Crystal & Space group & Case & Functional & Remark & Result \\
\hline
Ba3Pt7B2 & C2/m & neutral Pt vacancy (13-fold site), 36-atom cell & HSE06 & - & DOS within ~0.4 eV of EF 0.235 states/eV per atom \\
LaFe2AsN & Cmcm & - & PBEsol & - & DOS within ~0.4 eV of EF 0.713 states/eV per atom; G_VRH 89.90 GPa; Young's modulus (Voigt–Reuss–Hill average) 229.4 GPa; isotropic Poisson ratio (VRH) 0.276; polycrystalline longitudinal sound velocity 5.992 km/s; polycrystalline shear wave velocity 3.335 km/s \\
purple plague (AuAl2) & Fm-3m & As atom occupying an Al lattice site (As_{Al}), 1 of 16 replaced & HSE06 & - & DOS within ~0.4 eV of EF 0.243 states/eV per atom \\
La2Au4AgGa3 & C222 & Li substituting for Au (site 2 of 3), 1 in 12 & r2SCAN+rVV10 & - & DOS within ~0.4 eV of EF 0.545 states/eV per atom \\
Sc6As2PSb2Bi & C2/m & - & HSE06 & - & DOS within ~0.4 eV of EF 0.139 states/eV per atom \\
Nb14VSn & P4/mmm & neutral vacant Nb site (Va_{Nb}) (site 1 of 5), calculated in a cell of 32 atoms & r2SCAN+SOC & - & DOS within ~0.4 eV of EF 1.114 states/eV per atom \\
Cr6AlGe & Pm-3 & - & PBEsol & - & DOS within ~0.4 eV of EF 0.692 states/eV per atom \\
W4CoCuAl10 & Pmmm & Ge substituting for Al (next to 6 Al, 1 Co, 1 Cu and 4 W), 5% Ge & r²SCAN & - & DOS within ~0.4 eV of EF 0.242 states/eV per atom; spin polarisation of the electronic states near the Fermi level -32.60 %; total magnetization of the cell 3.539 Bohr magnetons; maximum local spin moment 1.675 Bohr magnetons \\
ScMnCo2C & P2/m & - & HSE06 & - & DOS within ~0.4 eV of EF 0.193 states/eV per atom; spin polarisation of the electronic states near the Fermi level 31.46 %; maximum local spin moment 3.130 Bohr magnetons \\
Pd2Ge & P31m & Ni atom occupying a Ge lattice site (Ni_{Ge}) (site 1 of 2), 1 of 9 replaced & HISS & - & DOS within ~0.4 eV of EF 0.215 states/eV per atom; spin polarisation of the electronic states near the Fermi level -0.06 %; total magnetization of the cell 2.001 Bohr magnetons; maximum local spin moment 1.708 Bohr magnetons \\
Hf3Pd3Zn2 & P63/mcm & In substituting for Zn, 1 in 8 & r2SCAN-L & doubtful: the average over energy may be far from the value at the Fermi level itself, and can even change the other way & DOS within ~0.4 eV of EF 0.608 states/eV per atom \\
Hf4ZrTiN6 & P3 & neutral vacant N site (Va_{N}), calculated in a cell of 36 atoms & PBEsol & - & DOS within ~0.4 eV of EF 0.302 states/eV per atom \\